Calculated properties

W(110) (clean surface), C atom (bonded to 2 H, C and Zn, and to W of the surface) of intact adsorbed ZnEt2, adsorption density 0.88 nm⁻² | RPBE ΔSCF on r2SCAN+rVV10 geometries (remark: not checked against measurements; at best metastable, as a reacted form is lower) | core-level C 1s binding-energy shift (relative to C bonded to 2 H, C and Zn in gaseous ZnEt2, after adding the adsorbate-free surface's work function) -0.95 eV
am-Al2O3 with a surface F concentration of 7.2 at./nm², C atom (bonded to 3 H and C; one of 2 alike) of intact adsorbed acetylacetone (enol), adsorption density 0.90 nm⁻² | r2SCAN ΔSCF on r2SCAN+rVV10 geometries (remark: not checked against measurements; one small patch, and a learned potential made the glass; the surface is metastable, as it has a lower form) | core-level C 1s binding-energy shift relative to C bonded to 3 H and C in gaseous Hacac, a mean over 2 such atoms 0.54 eV | initial-state part of the C 1s shift (relative to C bonded to 3 H and C in gaseous Hacac, a mean over 2 such atoms) 1.31 eV | final-state (screening) part of the C 1s shift (relative to C bonded to 3 H and C in gaseous Hacac, a mean over 2 such atoms) -0.77 eV
clean NiSi(010) surface (indexed in Pnma with b as the shortest axis), C atom (bonded to 3 F and C; one of 2 alike) of intact adsorbed hexafluoroacetylacetone (enol), adsorption density 0.89 nm⁻² | PBEsol ΔSCF on r2SCAN+rVV10 geometries (remark: not checked against measurements; the thin slab distorts; the surface is metastable, as it has a lower form) | core-level C 1s binding-energy shift (relative to C bonded to 3 F and C in gaseous Hhfac, a mean over 2 such atoms, after adding the adsorbate-free surface's work function) -2.35 eV
α-cristobalite SiO2(101) with 2.4 OSiMe3 and 2.4 OH per nm², C atom (in a molecule with no bond to the surface; bonded to 3 H and N; C-N 1.46 Å) of intact adsorbed Sn(NMe2)4, coverage 0.61 per nm² | PBEsol ΔSCF on r2SCAN+rVV10 geometries (remark: not checked against measurements; one of several forms of this termination; at best metastable, as a reacted form is lower) | shift in C 1s binding energy from that of C bonded to 3 H and N in tetrakis(dimethylamido)tin(IV) vapour -1.26 eV
bare θ-TaN(0001), ending in Ta, C atom (in C5HF6O2; bonded to O and 2 C, and to Ta of the surface; one of 2 alike) of reacted hexafluoroacetylacetone (enol) (split into C5HF6O2 (on Ta) and H (on Ta)), adsorption density 1.12 nm⁻² | PBEsol ΔSCF on r2SCAN+rVV10 geometries (remark: not checked against measurements; the surface is metastable, as it has a lower form; other products may be lower) | core-level C 1s binding-energy shift (relative to C bonded to O and 2 C in gaseous Hhfac, a mean over 2 such atoms, after adding the adsorbate-free surface's work function) -3.78 eV
Al(111) (clean surface), C atom (bonded to H, O and 2 C) of intact adsorbed AlMe2(OiPr), adsorption density 0.91 nm⁻² | PBEsol ΔSCF on r2SCAN+rVV10 geometries (remark: not checked against measurements) | core-level C 1s binding-energy shift (relative to C bonded to H, O and 2 C in gaseous AlMe2(OiPr), after adding the adsorbate-free surface's work function) -1.12 eV
atomistic model 4 of SiO2 on the basal planes of 4H-SiC, C atom (bonded to 1 H at 1.08 Å, 1 C at 1.55 Å and 2 Si at 1.85 to 1.93 Å; 1.2 Å from the defect's centre; 1.5 Å into the 4H-SiC from the interface at the Si face (0001) of 4H-SiC) at a regular C-C bond with added 2 F (charge 0; 0.4 Å into the 4H-SiC from the interface at the Si face (0001) of 4H-SiC) in a stack | HSE06 ΔSCF (remark: atoms' shifts narrowly missed their lab check; one small model of the interface; a bond of the stack has broken; the named bond stays whole, and another breaks) | C 1s binding energy minus its average over interior sites of the 4H-SiC without the defect 0.45 eV
ZrO2(-111) (monoclinic, hydroxylated, bridging OH at 4.5 nm⁻²), C atom (in C6H17HfN2O; bonded to 3 H and N; one of 2 alike) of the adsorbed product of the step O-Hf(NEtMe)3* + H2O → O-Hf(NEtMe)2(OH)* + HNEtMe (earlier: Hf(NEtMe)4 binds at O-H and loses NEtMe as HNEtMe), adsorption density 0.75 nm⁻² | HSE06 ΔSCF on r2SCAN+rVV10 geometries (remark: not checked against measurements; the product may have lower forms) | core-level shift of C 1s, referenced to C bonded to 3 H and N in isolated Hf(NEtMe)4, mean of 4 such atoms -0.38 eV
fluorinated m-HfO2(001) with 7.6 bridging F/nm², C atom (bonded to 3 H and N; one of 8 alike) of intact adsorbed Hf(NMe2)4, adsorption density 0.95 nm⁻² | PBEsol ΔSCF on r2SCAN+rVV10 geometries (remark: not checked against measurements; one of several forms of this termination; the surface is metastable, as it has a lower form) | C 1s CLS referenced to C bonded to 3 H and N in free Hf(NMe2)4, average of 8 like atoms -0.15 eV
4H-SiC(0001), with one OH on each top Si atom, C atom (in CHF2; bonded to H and 2 F, and to O of the surface) of reacted CF2 (turned into CHF2 (with H from the slab, on O)), coverage 1.02 per nm² | r2SCAN ΔSCF on r2SCAN+rVV10 geometries (remark: not checked against measurements; an idealized termination; other products may be lower) | XPS chemical shift of C 1s vs. C bonded to 2 F in CF2(g) -2.42 eV | C 1s BE shift, initial-state part (reference: C bonded to 2 F in gas-phase CF2) 0.15 eV | screening term in ΔE_B(C 1s) relative to C bound to 2 F in CF2(g) -2.57 eV
clean GaN(10-10), C atom (bonded to H, N and 2 C; one of 2 alike) of intact adsorbed SiH3(NiPr2), adsorption density 1.01 nm⁻² | PBEsol ΔSCF on r2SCAN+rVV10 geometries (remark: not checked against measurements; at best metastable, as a reacted form is lower) | core-level C 1s binding-energy shift (relative to C bonded to H, N and 2 C in gaseous SiH3(NiPr2)) -0.10 eV
Ta(110) (clean surface), C atom (in C5H12AlO; bonded to 3 H and C) of reacted AlMe2(OiPr) (split into C5H12AlO (on Ta) and H (on Ta)), adsorption density 0.81 nm⁻² | r2SCAN ΔSCF on r2SCAN+rVV10 geometries (remark: not checked against measurements; other products may be lower) | core-level C 1s binding-energy shift (relative to C bonded to 3 H and C in gaseous AlMe2(OiPr), after adding the adsorbate-free surface's work function) -0.18 eV | initial-state part of the C 1s shift (relative to C bonded to 3 H and C in gaseous AlMe2(OiPr), after adding the adsorbate-free surface's work function) 1.80 eV | final-state (screening) part of the C 1s shift (relative to C bonded to 3 H and C in gaseous AlMe2(OiPr), after adding the adsorbate-free surface's work function) -1.98 eV
bare Pt(111), C atom (in C9H15Pt; bonded to H, 2 C and Pt; one of 2 alike) of the adsorbed product of the step Pt(MeCp)Me3 → C9H15Pt* + H* (Pt(MeCp)Me3 dissociates at a C-H bond of the ring's methyl), coverage 0.94 per nm² | PBEsol ΔSCF on r2SCAN+rVV10 geometries (remark: not checked against measurements; the program warned about the relaxation's electronic state; the product may have lower forms) | core-level C 1s binding-energy shift (relative to C bonded to H, 2 C and Pt in gaseous Pt(MeCp)Me3, which has several such atoms, after adding the adsorbate-free surface's work function) 0.18 eV
bare Cu(111), C atom (bonded to H and 2 C; one of 4 alike) of intact adsorbed benzotriazole, coverage 1.14 per nm² | PBEsol ΔSCF on r2SCAN+rVV10 geometries (remark: not checked against measurements) | core-level C 1s binding-energy shift (relative to C bonded to H and 2 C in gaseous benzotriazole, a mean over 4 such atoms, after adding the adsorbate-free surface's work function) -1.21 eV
bare Ru(0001), C atom (bonded to 2 C and 2 Co) of intact adsorbed dicobalt hexacarbonyl tert-butylacetylene, coverage 0.63 per nm² | r2SCAN ΔSCF on r2SCAN+rVV10 geometries (remark: not checked against measurements; partly dissociated, with a bond stretched by over 18%) | core-level C 1s binding-energy shift (relative to C bonded to 2 C and 2 Co in gaseous CCTBA, after adding the adsorbate-free surface's work function) -2.06 eV | initial-state part of the C 1s shift (relative to C bonded to 2 C and 2 Co in gaseous CCTBA, after adding the adsorbate-free surface's work function) 0.35 eV | final-state (screening) part of the C 1s shift (relative to C bonded to 2 C and 2 Co in gaseous CCTBA, after adding the adsorbate-free surface's work function) -2.41 eV
am-InGaZnO4 with a surface OH concentration of 6.9 per nm², C atom (bonded to 3 H and C; one of 4 alike) of intact adsorbed SiH2(NEt2)2, adsorption density 0.43 nm⁻² | HSE06 ΔSCF on r2SCAN+rVV10 geometries (remark: not checked against measurements; one small patch, and a learned potential made the glass; the surface is metastable, as it has a lower form; at best metastable, as a reacted form is lower; a bond of the surface opens) | C 1s chemical shift with respect to C bonded to 3 H and C in BDEAS vapor -0.73 eV
clean TiN(100), C atom (in C12H29N3Ta; bonded to 3 H and C; one of 7 alike) of the adsorbed product of the step Ta(NtBu)(NEt2)3 → Ta(NtBu)(NEt2)2* + NEt2*, adsorption density 0.86 nm⁻² | PBEsol ΔSCF on r2SCAN+rVV10 geometries (remark: not checked against measurements; the product may have lower forms; the hole is probably overscreened in this small cell) | core-level C 1s binding-energy shift (relative to C bonded to 3 H and C in gaseous Ta(NtBu)(NEt2)3, C-C 1.53 Å, after adding the adsorbate-free surface's work function) -1.19 eV
bare (100)-oriented germanium surface with asymmetric dimers in a primitive (2×2) pattern, C atom (bonded to 3 H and C; 3.1 Å above the adsorbate-free surface's top heavy atom) of intact adsorbed AlEt3, adsorption density 0.78 nm⁻² | HSE06 ΔSCF on r2SCAN+rVV10 geometries (remark: not checked against measurements; at best metastable, as a reacted form is lower) | C 1s binding energy shift relative to C bonded to 3 H and C in gas-phase AlEt3 -1.54 eV
Si3N4 (amorphous, 4.3 NH2 + 4.3 NH per nm²), C atom (bonded to H and 2 C; one of 3 alike) of intact adsorbed pyridine, adsorption density 0.86 nm⁻² | r2SCAN ΔSCF on r2SCAN+rVV10 geometries (remark: not checked against measurements; one small patch, and a learned potential made the glass; the surface is metastable, as it has a lower form; less sure, as electrons probably drifted into a level that the hole pulls down) | core-level C 1s binding-energy shift relative to C bonded to H and 2 C in gaseous pyridine, a mean over 3 such atoms -1.10 eV | final-state (screening) part of the C 1s shift (relative to C bonded to H and 2 C in gaseous pyridine, a mean over 3 such atoms) -1.43 eV
gaseous acetylene (C2H2), C atom (bonded to H and C; one of 2 alike), molecule in vacuo | CCSD(T) with a fixed core hole on r2SCAN+rVV10 geometries | XPS chemical shift of C 1s vs. C bonded to 4 H in CH4(g) 0.47 eV
Ir(111) (clean surface), C atom (bonded to H and 2 C; one of 2 alike) of intact adsorbed (1,5-cyclooctadiene)(ethylcyclopentadienyl)iridium, adsorption density 0.63 nm⁻² | r2SCAN ΔSCF on r2SCAN+rVV10 geometries (remark: not checked against measurements; partly dissociated, with a bond stretched by over 18%; a charge-transfer final state, so the main line may lie higher) | core-level C 1s binding-energy shift (relative to C bonded to H, 2 C and Ir in gaseous Ir(EtCp)(cod), a mean over 2 such atoms, after adding the adsorbate-free surface's work function) -0.94 eV | final-state (screening) part of the C 1s shift (relative to C bonded to H, 2 C and Ir in gaseous Ir(EtCp)(cod), a mean over 2 such atoms, after adding the adsorbate-free surface's work function) -1.93 eV
Rh(111) (clean surface), C atom (in C5H5Co; bonded to H, 2 C and Co; one of 5 alike) of the adsorbed product of the step Co(C5H5)(CO)* → Co(C5H5)* + CO* (earlier: CoCp(CO)2 dissociates at its bond to CO), adsorption density 1.01 nm⁻² | RPBE ΔSCF on r2SCAN+rVV10 geometries (remark: not checked against measurements; may be in another magnetic state; the product may have lower forms) | core-level C 1s binding-energy shift (relative to C bonded to H, 2 C and Co in gaseous CoCp(CO)2, after adding the adsorbate-free surface's work function) -1.88 eV
Si(100)-(2×1), with one Cl on each dimer atom, C atom (in C13H17HfO; bonded to 3 H and O) of reacted Hf(MeCp)2Me(OMe) (split into C13H17ClHfO (with Cl from the slab, with no bond to the surface) and CH3 (on Si)), coverage 0.42 per nm² | r2SCAN ΔSCF on r2SCAN+rVV10 geometries (remark: not checked against measurements; other products may be lower) | core-level C 1s binding-energy shift (relative to C bonded to 3 H and O in gaseous Hf(MeCp)2Me(OMe)) -0.48 eV | initial-state part of the C 1s shift (relative to C bonded to 3 H and O in gaseous Hf(MeCp)2Me(OMe)) 0.23 eV | final-state (screening) part of the C 1s shift (relative to C bonded to 3 H and O in gaseous Hf(MeCp)2Me(OMe)) -0.71 eV
Pd(111) (clean surface), C atom (in C5H5Mg; bonded to H, 2 C and Mg; one of 5 alike) of reacted MgCp2 (split into C5H5Mg (on Pd) and C5H5 (on Pd)), adsorption density 0.95 nm⁻² | r2SCAN ΔSCF on r2SCAN+rVV10 geometries (remark: not checked against measurements; other products may be lower; a charge-transfer final state, so the main line may lie higher) | core-level C 1s binding-energy shift (relative to C bonded to H, 2 C and Mg in gaseous MgCp2, after adding the adsorbate-free surface's work function) -0.65 eV | final-state (screening) part of the C 1s shift (relative to C bonded to H, 2 C and Mg in gaseous MgCp2, after adding the adsorbate-free surface's work function) -1.57 eV
OH-terminated anatase TiO2(001) (4.7 terminal OH nm⁻²), C atom (bonded to N and 2 C; C-N 1.37 Å, C-C 1.40 to 1.41 Å) of intact adsorbed benzotriazole, adsorption density 0.78 nm⁻² | r2SCAN ΔSCF on r2SCAN+rVV10 geometries (remark: not checked against measurements; the real surface's full reconstruction is left out) | core-level C 1s binding-energy shift (relative to C bonded to N and 2 C in gaseous benzotriazole, 1.38, 1.40 and 1.41 Å from its heavy neighbours) 0.07 eV | initial-state part of the C 1s shift (relative to C bonded to N and 2 C in gaseous benzotriazole, 1.38, 1.40 and 1.41 Å from its heavy neighbours) 1.18 eV | final-state (screening) part of the C 1s shift (relative to C bonded to N and 2 C in gaseous benzotriazole, 1.38, 1.40 and 1.41 Å from its heavy neighbours) -1.11 eV
diamond (carbon), sulfur–sulfur defect pair (S_C–S_C), charge 0, atom: C with 3 C at 1.48 to 1.54 Å and 1 S at 1.72 Å, 1.7 Å from the defect | PBEsol ΔSCF on r2SCAN geometries (remark: such values missed their lab check; one k-point can split like atoms by about 0.3 eV) | change in carbon 1s binding energy from its perfect-crystal value -0.94 eV
bare CoSi2(111) slab whose topmost trilayer is Si–Co–Si, C atom (in CH3In; bonded to 3 H and In) of reacted InMe3 (split into CH3In (on Co and Si), CH3 (on Co and Si) and CH3 (on Si)), adsorption density 0.91 nm⁻² | r2SCAN ΔSCF on r2SCAN+rVV10 geometries (remark: not checked against measurements; other products may be lower) | C 1s CLS (ref.: C bonded to 3 H and In in InMe3 gas, WF of adsorbate-free surface added) -0.50 eV | initial-state part of the C 1s shift (relative to C bonded to 3 H and In in gaseous InMe3, after adding the adsorbate-free surface's work function) 1.59 eV | final-state (screening) part of the C 1s shift (relative to C bonded to 3 H and In in gaseous InMe3, after adding the adsorbate-free surface's work function) -2.09 eV
bare Co(0001), C atom (in C3H9Si; bonded to 3 H and Si; one of 3 alike) of the adsorbed product of the step SiHMe3 → SiMe3* + H*, coverage 1.19 per nm² | RPBE ΔSCF on r2SCAN+rVV10 geometries (remark: not checked against measurements; the product may have lower forms) | core-level C 1s binding-energy shift (relative to C bonded to 3 H and Si in gaseous SiHMe3, after adding the adsorbate-free surface's work function) -1.66 eV
Mo(110) (clean surface), C atom (bonded to 2 H, N and C; one of 4 alike) of intact adsorbed Zr(NEtMe)4, adsorption density 0.65 nm⁻² | PBEsol ΔSCF on r2SCAN+rVV10 geometries (remark: not checked against measurements) | core-level C 1s binding-energy shift (relative to C bonded to 2 H, N and C in gaseous Zr(NEtMe)4, after adding the adsorbate-free surface's work function) -0.51 eV
clean InP(110), C atom (bonded to H, N and C; one of 2 alike) of intact adsorbed pyridine, adsorption density 0.68 nm⁻² | r2SCAN ΔSCF on r2SCAN+rVV10 geometries (remark: not checked against measurements; less sure, as electrons probably drifted into a level that the hole pulls down) | core-level C 1s binding-energy shift relative to C bonded to H, N and C in gaseous pyridine -0.27 eV | final-state (screening) part of the C 1s shift (relative to C bonded to H, N and C in gaseous pyridine) -1.87 eV
bare Si0.5Ge0.5(100), with buckled dimers (p(2×2)), C atom (bonded to 3 H and Si; one of 3 alike) of intact adsorbed SiMe3Cl, coverage 0.82 per nm² | r2SCAN ΔSCF on r2SCAN+rVV10 geometries (remark: not checked against measurements; one random arrangement of the alloy; at best metastable, as a reacted form is lower) | C 1s BE shift referenced to C attached to 3 H and one Si in chlorotrimethylsilane vapor -0.43 eV | initial-state part of the C 1s shift relative to C bonded to 3 H and Si in gaseous SiMe3Cl 1.11 eV | ΔE_FS(C 1s) relative to C bonded to 3 H and Si in gaseous SiMe3Cl -1.54 eV
clean AlN(10-10), C atom (in C2H6N; bonded to 3 H and N; C-N 1.42 Å) of reacted HfCp(NMe2)3 (split into C9H17HfN2 (on Al and N) and C2H6N (on Al)), adsorption density 0.59 nm⁻² | HSE06 ΔSCF on r2SCAN+rVV10 geometries (remark: not checked against measurements; other products may be lower) | C 1s binding energy shift vs. C bound to 3 H and N in HfCp(NMe2)3 vapor -0.27 eV